{"formula": "C2/m CuAl(11-2) on I4/mmm MoSi2(101)", "xc": "r²SCAN+rVV10", "work per unit area to separate the interface into two free surfaces [J/m^2]": 2.87, "shortest interatomic distance across the interface [Å]": 2.28, "Φ(CuAl) − Φ(MoSi₂) [eV]": -0.708}
{"formula": "monoclinic zirconium molybdate (001)/orthorhombic antimony selenide (100) stack", "xc": "r²SCAN+rVV10 with HSE06 band edges", "VBO (ZrMo₂O₈ − Sb₂Se₃) [eV]": -3.20, "CBO (ZrMo₂O₈ − Sb₂Se₃) [eV]": -0.212}
{"formula": "rhombohedral KDyS₂(0001) with a trigonal BaMg₂Sb₂(0001) overlayer", "xc": "r²SCAN+rVV10", "work per unit area to separate the interface into two free surfaces [J/m^2]": 0.222, "shortest interatomic distance across the interface [Å]": 3.46, "interfacial dipole [eV]": 0.952}
{"formula": "lanthanum oxyiodide/hafnium disulfide heterobilayer", "xc": "r²SCAN+rVV10 with HSE06 band edges", "CBO (LaOI − HfS₂) [eV]": 2.39}
{"formula": "Sc9Al3O2", "sg": "P-3m1", "xc": "r2SCAN meta-GGA", "maximum local moment m_max [μB]": 0.24, "volume magnetization μ0M [T]": 0.17, "Fermi-level spin polarization magnitude [%]": 13, "energy of the lowest non-ferromagnetic order relative to the ferromagnetic state [meV per magnetic atom]": 6}
{"formula": "amorphous Al0.5Sr0.5O0.91N0.23 on GaN", "xc": "r2SCAN meta-GGA", "remark": "a learned potential made the glass", "density ρ of the insulating film [g/cc]": 3.69, "electronic dielectric constant of the gate insulator": 3.20}
{"formula": "orthorhombic dicalcium germanide (100) with a cubic cesium(110) overlayer", "xc": "r²SCAN+rVV10", "shortest interatomic distance across the interface [Å]": 4.04, "interfacial dipole [eV]": 0.250}
{"formula": "LaTl electrode on a-Al₂O₃", "xc": "r²SCAN with HSE06 band edges", "remark": "a learned potential made the glass; doubtful", "p-SBH [eV]": 4.96}
{"formula": "zirconium trisulfide/tungsten diselenide heterobilayer", "xc": "r²SCAN+rVV10 with HSE06 band edges", "remark": "this method failed a lab check: barrier for holes", "VBO (WSe₂ − ZrS₃) [eV]": 1.36}
{"formula": "InPSb (Sb fraction 0.4375)/InAlSb (In fraction 0.5) heterojunction grown on In₀.₁₂₅Al₀.₈₇₅Sb(001)", "xc": "HSE06 + SOC", "CBO (In₀.₅Al₀.₅Sb − InP₀.₅₆₂₅Sb₀.₄₃₇₅) [eV]": 0.858, "VBO (InP₀.₅₆₂₅Sb₀.₄₃₇₅ − In₀.₅Al₀.₅Sb) [eV]": -0.246, "computed energy gap of InP₀.₅₆₂₅Sb₀.₄₃₇₅ [eV]": 0.455, "computed energy gap of In₀.₅Al₀.₅Sb [eV]": 1.07}
{"formula": "GaPSb (Sb fraction 0.5)/ZnMgS (Zn fraction 0.125) heterojunction grown on GaAs(110)", "xc": "HSE06 + SOC", "VBO (GaP₀.₅Sb₀.₅ − Zn₀.₁₂₅Mg₀.₈₇₅S) [eV]": 2.84, "computed energy gap of GaP₀.₅Sb₀.₅ [eV]": 1.06, "computed energy gap of Zn₀.₁₂₅Mg₀.₈₇₅S [eV]": 4.22}
{"formula": "monoclinic gallium oxide (100) with a tetragonal Cu₂ZnGeTe₄(001) overlayer", "xc": "r²SCAN+rVV10", "work per unit area to separate the interface into two free surfaces [J/m^2]": 0.495, "shortest interatomic distance across the interface [Å]": 1.97, "interfacial dipole [eV]": 0.482}
{"formula": "Fm-3m Al(110) on R-3m NaInSe2(10-14)", "xc": "r²SCAN+rVV10", "shortest interatomic distance across the interface [Å]": 2.48, "interfacial dipole [eV]": 0.0641}
{"formula": "Ru₂Si–indium arsenide (001) interface", "xc": "r²SCAN with HSE06 band edges", "remark": "this method failed a lab check: a barrier's change between two contacts on one III–V crystal; this method failed a lab check: a barrier's change between two nitrides or other such compounds on Si or Ge", "n-SBH [eV]": -0.530, "p-SBH [eV]": 0.779}
{"formula": "molybdenum(110)/strontium oxide (110) (rock salt type) interface", "xc": "r²SCAN+rVV10", "interfacial separation [Å]": 2.10}
{"formula": "P2/c InTaO4(010) on P63mc ZnO(10-10)", "xc": "r²SCAN+rVV10 with HSE06 band edges", "VBO (InTaO₄ − ZnO) [eV]": -1.26, "CBO (InTaO₄ − ZnO) [eV]": 1.57}
{"formula": "trigonal CaCd₂Sb₂(0001) with a cubic lithium oxide (111) overlayer", "xc": "r²SCAN+rVV10", "work per unit area to separate the interface into two free surfaces [J/m^2]": 0.517, "shortest interatomic distance across the interface [Å]": 2.35, "interfacial dipole [eV]": -1.63}
{"formula": "cubic indium oxide (100)/tetragonal AgYTe₂(001) stack", "xc": "r²SCAN+rVV10 with HSE06 band edges", "VBO (In₂O₃ − AgYTe₂) [eV]": -3.18, "CBO (In₂O₃ − AgYTe₂) [eV]": -2.02}
{"formula": "I41/a SrZnF4(001) on Pm-3m KMgF3(100)", "xc": "r²SCAN+rVV10 with HSE06 band edges", "VBO (SrZnF₄ − KMgF₃) [eV]": -0.961, "CBO (SrZnF₄ − KMgF₃) [eV]": -3.10}
{"formula": "CdMg₂Se₃", "sg": "#9", "xc": "r2SCAN meta-GGA", "density [g/cc]": 4.07, "E_compound − E_competing phases [meV per atom]": 4, "cohesion energy [eV/atom]": 3.24}
{"formula": "cubic calcium sulfide (100) with a cubic CoGa(110) overlayer", "xc": "r²SCAN+rVV10", "shortest interatomic distance across the interface [Å]": 2.37, "interfacial dipole [eV]": 2.32}
{"formula": "cubic barium fluoride (111) with a rhombohedral La₂GeI₂(0001) overlayer", "xc": "r²SCAN+rVV10", "work per unit area to separate the interface into two free surfaces [J/m^2]": 0.269, "shortest interatomic distance across the interface [Å]": 3.55, "interfacial dipole [eV]": -0.0611}
{"formula": "strontium trisulfide", "sg": "#113", "xc": "HSE06 hybrid DFT", "computed bandgap [eV]": 2.58}
{"formula": "R-3m Ca2Pt3O8(0001) on P63/mmc WS2(0001)", "xc": "r²SCAN+rVV10 with HSE06 band edges", "VBO (Ca₂Pt₃O₈ − WS₂) [eV]": -0.222, "CBO (Ca₂Pt₃O₈ − WS₂) [eV]": 1.24}